First-principles data

According to a mean-field microkinetic model on rev-vdW-DF2 (worse than guessing on published processes), thermal ALD of Mo on Mo(110) using Mo(C6H6)2 and (CH3)3CNH2 (doses: 10 Pa for 2 s then 100 Pa for 10 s, with 5 s purges) (remark: this model missed its lab check; the model has no sink for the precursor's carbon, so any that stays limits growth; no growth of Mo, with solid Mo2C favoured; that may be false, as this functional puts deposition too far uphill; the lack of growth may be false, as a ligand can't leave in the model) has a net Mo loading per cycle at T = 100 °C of 0.00 atoms/nm². According to a mean-field microkinetic model on r2SCAN+rVV10//rev-vdW-DF2 (worse than guessing on published processes), thermal ALD of Mo3Si on Si-terminated Mo3Si(110) from MoI4, then SiH3Cl (doses: 10 Pa for 2 s then 100 Pa for 10 s, with 5 s purges) (remark: this model missed its lab check; growth from the precursor alone may be false; some by-products' volatility is assumed; unlimited, CVD-like growth from an endless supply of gas, off the film's composition, with solid MoI2 favoured; the amount may depend on the film's assumed reach) has a net Mo loading per cycle at T = 300 °C of 26 atoms/nm² and a net Si loading per cycle at T = 300 °C of 51 atoms/nm². At the a mean-field microkinetic model on optB88-vdW//rev-vdW-DF2 (worse than guessing on published processes) level, thermal ALD, film: MoSi2, starting surface: tetragonal MoSi2(112), Si-terminated, pulse sequence: MoF6, SiH4 (doses: 10 Pa for 2 s then 100 Pa for 10 s, with 5 s purges) (remark: this model missed its lab check; some by-products' volatility is assumed; saturation is unsure, as dense layers rebuild the surface; self-limited growth, off the film's composition; not yet steady) shows a net Mo loading per cycle at T = 200 °C of 0.20 atoms/nm² and a net Si loading per cycle at T = 200 °C of 0.00 atoms/nm².